Computed values

## LiTiRhSi (space group F-43m)
PET-OMAD-S (machine-learned potential) results
volume: 13.0 Å^3/atom

## BeMg3S4 (space group P-43m)
PBEsol results
static relative permittivity: 7.2